## bare Ta(110), ordered monolayer of the thiol C12H10S (R-SH → RS* + ½ H2, R = biphenyl-4-yl), 5.21 molecules per nm², 2 per cell
rev-vdW-DF2 results
remark: this kind of calculation missed its lab check; such tilts were far too large
average cant angle of the tails, measured from the surface normal: 12 degrees

## unfunctionalized TiN(100), ordered monolayer of the carboxylic acid C8H8O2 (R-COOH → RCOO* + ½ H2, R = benzyl), 3.2 molecules per nm², 2 per cell
rev-vdW-DF2 results
remark: this kind of calculation missed its lab check; such tilts were far too large
average cant angle of the tails, measured from the surface normal: 69.5 degrees

## (0001) surface of β-Si₃N₄ with OH and NH coverages of 6.0 and 6.0 nm⁻², ordered monolayer of the silanetriol C12H28O3Si (O-H* + R-Si(OH)3 → O-Si(OH)2R* + H2O, R = dodecyl), 4 molecules per nm², 2 per cell
rev-vdW-DF2 results
remark: this kind of calculation missed its lab check; such tilts were far too large; the silanes aren't cross-linked
average cant angle of the tails, measured from the surface normal: 41.5 degrees

## bare Al(111), ordered monolayer of the carboxylic acid C8H8O2 (R-COOH → RCOO* + ½ H2, R = benzyl), 4.15 molecules per nm², 2 per cell
rev-vdW-DF2 results
remark: this kind of calculation missed its lab check; such tilts were far too large
average cant angle of the tails, measured from the surface normal: 58 degrees

## clean Cu(100), ordered monolayer of the alcohol C8H18O (R-OH → RO* + ½ H2, R = octyl), 5.26 molecules per nm², 2 per cell
rev-vdW-DF2 results
remark: this kind of calculation missed its lab check; such tilts were far too large
average cant angle of the tails, measured from the surface normal: 33 degrees

## bare hexagonal La₂O₃(0001), ordered monolayer of the amine C12H27N (R-NH2 → RNH2*, R = dodecyl), 3.74 molecules per nm², 2 per cell
rev-vdW-DF2 results
remark: this kind of calculation missed its lab check; such tilts were far too large
average cant angle of the tails, measured from the surface normal: 52 degrees